BaTe2O6 (Cmcm), substitutional S on the O site (S_O), Wyckoff 4c, x = 0, y = 0.73, z = 0.25 | HSE06 | E(0/+2) - E_VBM: 1.12 eV | E_CBM - E(0/+2): 2.21 eV
TlDySe2 (R-3m), Dy vacancy (V_Dy) | HSE06 (remark: 4f levels left out) | E(−1/0) - E_VBM: 0.00 eV | E_CBM - E(−1/0): 1.70 eV | E(−2/−1) - E_VBM: 0.03 eV | E_CBM - E(−2/−1): 1.67 eV | E(−3/−2) - E_VBM: 0.08 eV | E_CBM - E(−3/−2): 1.62 eV
Cd2ZnS3 (Imm2), H interstitial (H_i) | r2SCAN with HSE06 band edges | E(−1/+1) - E_VBM: 2.06 eV | E_CBM - E(−1/+1): 0.31 eV
Mg2SiO4 (Cmc21), Mg vacancy, site 4a at 0 0.36 0.17 | HSE06 (remark: further charges may be stable) | E(−1/+2) - E_VBM: 0.98 eV | E_CBM - E(−1/+2): 5.76 eV | E(−2/−1) - E_VBM: 1.13 eV | E_CBM - E(−2/−1): 5.62 eV
AsSe2 (C2), Se vacancy (V_Se), Wyckoff 4c, x = 0.03, y = 0.28, z = 0.93 | HSE06 (remark: further charges may be stable; From another starting structure this defect rearranged the whole cell, so a lower form exists, its energies are upper limits, and its levels may be wrong) | E(0/+2) - E_VBM: 0.23 eV | E_CBM - E(0/+2): 1.54 eV | E(−2/0) - E_VBM: 1.44 eV | E_CBM - E(−2/0): 0.33 eV
LiInMo3O8 (P3m1), substitutional vanadium on the Li site | r2SCAN with HSE06 band edges (remark: further charges may be stable) | E(+2/+3) - E_VBM: 0.30 eV | E_CBM - E(+2/+3): 2.38 eV | E(+1/+2) - E_VBM: 1.22 eV | E_CBM - E(+1/+2): 1.46 eV
β-trisilicon tetranitride, Cr interstitial (Cr_i) | HSE06 (remark: further charges may be stable) | E(+1/+2) - E_VBM: 1.87 eV | E_CBM - E(+1/+2): 3.90 eV | E(−1/+1) - E_VBM: 5.21 eV | E_CBM - E(−1/+1): 0.56 eV | E(−3/−1) - E_VBM: 5.31 eV | E_CBM - E(−3/−1): 0.46 eV
lithium orthothioborate (Pnma), substitutional Cr on the Li site (Cr_Li), Wyckoff 8d, x = 0.17, y = 0.51, z = 0.6 | DD-RSH-CAM | E(+1/+2) - E_VBM: 0.69 eV | E_CBM - E(+1/+2): 4.77 eV | E(0/+1) - E_VBM: 3.33 eV | E_CBM - E(0/+1): 2.13 eV | E(−1/0) - E_VBM: 4.95 eV | E_CBM - E(−1/0): 0.50 eV
Cd3BeTe4 (I-42m), Te vacancy | r2SCAN+rVV10 with HSE06 band edges | E(0/+2) - E_VBM: 0.59 eV | E_CBM - E(0/+2): 1.47 eV | E(−2/0) - E_VBM: 1.74 eV | E_CBM - E(−2/0): 0.33 eV
AgCu2TaSe4 (P-42m), Ta vacancy (V_Ta) | HSE06 (remark: further charges may be stable) | E(−2/0) - E_VBM: 1.10 eV | E_CBM - E(−2/0): 1.21 eV | E(−3/−2) - E_VBM: 1.98 eV | E_CBM - E(−3/−2): 0.33 eV
TlLuTe2 (R-3m), Lu vacancy (V_Lu) | r2SCAN+rVV10 with HSE06 band edges | E(−1/0) - E_VBM: 0.01 eV | E_CBM - E(−1/0): 0.95 eV | E(−2/−1) - E_VBM: 0.03 eV | E_CBM - E(−2/−1): 0.93 eV | E(−3/−2) - E_VBM: 0.06 eV | E_CBM - E(−3/−2): 0.90 eV
BaLa2Sc2O7 (P42/mnm), O vacancy, site 8j at 0.3 0.3 0.29 | r2SCAN with HSE06 band edges (remark: further charges may be stable) | E(+1/+2) - E_VBM: 3.21 eV | E_CBM - E(+1/+2): 2.12 eV | E(0/+1) - E_VBM: 4.13 eV | E_CBM - E(0/+1): 1.20 eV
monoclinic gallium sesquioxide, Hf-O pair (Hf_Ga–O_i) | PBE0 | E(+1/+2) - E_VBM: 1.28 eV | E(−1/+1) - E_VBM: 2.83 eV
Cu2HfTe2Se (C2/m), Te vacancy (V_Te), 4i position, fractional coordinates 0.42, 0, 0.63 | r2SCAN with HSE06 band edges | E(0/+2) - E_VBM: 0.15 eV | E_CBM - E(0/+2): 0.74 eV
LaTaO4 (Cmc21), La vacancy | HSE06 (remark: The perfect crystal gains by a distortion that a defect or a carrier set off in the larger supercell, so it is probably unstable at 0 K, and these numbers are for the undistorted form) | E(+2/+3) - E_VBM: 0.57 eV | E_CBM - E(+2/+3): 4.39 eV | E(+1/+2) - E_VBM: 1.42 eV | E_CBM - E(+1/+2): 3.54 eV | E(−3/+1) - E_VBM: 1.54 eV | E_CBM - E(−3/+1): 3.43 eV
La3BeAlS7 (P6_3), substitutional Li on the Be site (Li_Be) | r2SCAN with HSE06 band edges | E(0/+1) - E_VBM: 0.51 eV | E_CBM - E(0/+1): 2.49 eV | E(−1/0) - E_VBM: 0.56 eV | E_CBM - E(−1/0): 2.44 eV